A nearest-neighbor Lu_Hf–Va_O pair in monoclinic HfO2 (No. 14) (q = -1, 4-fold coordinated O site, host O–Hf bond lengths 2.14–2.25 Å) was studied in r²SCAN (remark: such values missed their lab check), where its initial-state O 1s binding-energy shift from the perfect crystal (one atom 3.2 Å from the defect's centre, the lower in value of 2 sorts there) equals -0.45 eV, its initial-state O 1s binding-energy shift from the perfect crystal (one atom 3.2 Å from the defect's centre, the higher in value of 2 sorts there) equals -0.22 eV, its initial-state O 1s binding-energy shift from the perfect crystal (mean over 2 atoms 3.3 Å from the defect's centre, the lower in value of 2 sorts there) equals -0.16 eV, its initial-state O 1s binding-energy shift from the perfect crystal (one atom 3.3 Å from the defect's centre, the higher in value of 2 sorts there) equals -0.08 eV and its initial-state O 1s binding-energy shift from the perfect crystal (one atom 3.6 Å from the defect's centre) equals -0.13 eV.
A nearest-neighbor Al_Zr–Ga_Zr pair in monoclinic ZrO2 (No. 14) (q = -2) was studied in r²SCAN (remark: such values missed their lab check), where its initial-state O 1s binding-energy shift from the perfect crystal (one atom 2.9 Å from the defect's centre, the higher in value of 2 sorts there) equals -0.40 eV, its initial-state O 1s binding-energy shift from the perfect crystal (one atom 3.0 Å from the defect's centre) equals -0.57 eV, its initial-state O 1s binding-energy shift from the perfect crystal (one atom 3.4 Å from the defect's centre) equals -1.02 eV, its initial-state O 1s binding-energy shift from the perfect crystal (one atom 3.8 Å from the defect's centre, the lower in value of 2 sorts there) equals -0.63 eV, its initial-state O 1s binding-energy shift from the perfect crystal (one atom 3.8 Å from the defect's centre, the higher in value of 2 sorts there) equals -0.48 eV and its initial-state O 1s binding-energy shift from the perfect crystal (one atom 3.9 Å from the defect's centre) equals -0.31 eV.